Computed values

Fm-3m BaO(100) on Fm-3m SnF3(100); r2SCAN+rVV10; ideal work of separation 0.625 J m⁻²; minimum distance across the interface d_min 1.99 Å; potential step due to the interface dipole -2.64 eV
LuNbO4(110) [C2/c]/Ba3As2O8(01-12) [R-3m] stack; r2SCAN+rVV10 with HSE06 band edges; valence band lineup (LuNbO4 measured from Ba3As2O8) 0.619 eV; conduction band lineup (LuNbO4 measured from Ba3As2O8) -0.447 eV
monoclinic yttrium zirconium nitride (Y5ZrN6) (C2/m, monoclinic); r²SCAN; signed distance to the hull of all other phases (positive above) -6 meV per atom
Ba3W2O9(11-23) [R-3c]/Si(110) [Fd-3m] stack; r2SCAN+rVV10 with HSE06 band edges; valence band lineup (Ba3W2O9 measured from Si) -4.00 eV; conduction band lineup (Ba3W2O9 measured from Si) -0.192 eV
SnS2(0001) [P-3m1]/ZnO(0001)B [P63mc] stack, lattice match 2; r2SCAN+rVV10 with HSE06 band edges; valence band lineup (SnS2 measured from ZnO) -1.10 eV; conduction band lineup (SnS2 measured from ZnO) -1.34 eV
rhombohedral sodium cadmium chloride (Na2Cd3Cl8) (R-3m, rhombohedral); r²SCAN; electronic part of the relative permittivity at the r²SCAN level 2.83
YScO3 (Pnma); DD-RSH-CAM with spin-orbit coupling; calculated energy by which the lowest direct gap exceeds the band gap with the DD-RSH-CAM functional 0.07 eV
AlAs0.1875Sb0.8125/Al0.0625Ga0.9375Sb on GaSb(001); HSE06+SOC; conduction band lineup (Al0.0625Ga0.9375Sb measured from AlAs0.1875Sb0.8125) -0.293 eV; valence band lineup (AlAs0.1875Sb0.8125 measured from Al0.0625Ga0.9375Sb) -0.507 eV; calculated band gap of AlAs0.1875Sb0.8125 1.44 eV; calculated band gap of Al0.0625Ga0.9375Sb 0.640 eV
Fe3O4(110) [Fd-3m]/ScPt(110) [Pm-3m] interface; r2SCAN+rVV10; ideal work of separation 2.96 J m⁻²; minimum distance across the interface d_min 2.00 Å; ΔΦ (Fe3O4 relative to ScPt) 1.47 eV
CaF2(110) [Fm-3m]/Si3N4(10-10) [P31c] stack; r2SCAN+rVV10 with HSE06 band edges; valence band lineup (CaF2 measured from Si3N4) -3.47 eV; conduction band lineup (CaF2 measured from Si3N4) -0.118 eV
In(101) [I4/mmm]/Sn(101) [I41/amd] interface; r2SCAN+rVV10; ideal work of separation 1.05 J m⁻²; minimum distance across the interface d_min 2.96 Å; ΔΦ (In relative to Sn) -0.140 eV
LiAlGe(100) [F-43m] contacted by CuMnAs(001) [P4/nmm]; r2SCAN+rVV10 with HSE06 band edges (remark: this method failed a lab check: a barrier's change between two metals on one substrate); n-type SBH 0.107 eV; p-type SBH 0.218 eV
monolayer WSi2N4 stacked on monolayer CdPSe3; r2SCAN+rVV10; binding energy Eb 15.8 meV/Å²; interlayer distance 3.40 Å; interface dipole barrier -0.102 eV
CuAu-type In0.5Ga0.5As; r2SCAN+rVV10; heat of formation -0.38 eV atom⁻¹
film of AgTi on Al2O3; r2SCAN with HSE06 band edges (remark: a learned potential made the glass; doubtful); p-type SBH 4.56 eV
Zr3Zn3N (Fd-3m); r²SCAN; average volume per atom 15.7 Å³ per atom
F-43m SiGe(110) on P63/mmc LiO(11-20); r2SCAN+rVV10 with HSE06 band edges; valence band lineup (SiGe measured from LiO) 3.42 eV; conduction band lineup (SiGe measured from LiO) 0.0632 eV
MoTe2(0001) [P63/mmc] contacted by C(0001) [P63/mmc]; r2SCAN+rVV10 with HSE06 band edges (remark: this method failed a lab check: a barrier's change between two metals on one substrate); n-type SBH 0.629 eV; p-type SBH 0.580 eV
MgBr2 on GaS; HSE06 with r2SCAN's spin-orbit shift; calculated band gap of GaS 3.30 eV; calculated band gap of MgBr2 5.90 eV
TbMnSi2 (Cmcm), (010) surface; r²SCAN; surface energy γ 1.38 J m⁻²
P63/mmc TaS2(0001) on P63/mmc MoSe2(0001); r2SCAN+rVV10; minimum distance across the interface d_min 3.58 Å; potential step due to the interface dipole 0.880 eV
IrGe(011) [Pnma]/YCrO3(001) [Pnma] interface; r2SCAN+rVV10 (remark: this method failed a lab check: work of separation); ideal work of separation 1.66 J m⁻²
BaTiF6(11-20) [R-3m] contacted by HoTe(100) [Fm-3m]; r2SCAN+rVV10 with HSE06 band edges (remark: this method failed a lab check: a barrier's change between two metals on one substrate; 4f levels left out); n-type SBH 0.535 eV; p-type SBH 6.10 eV
Fm-3m Al(100) on I-42d AgGaS2(110), fit 4; r2SCAN+rVV10 (remark: this method failed a lab check: work of separation); ideal work of separation 0.868 J m⁻²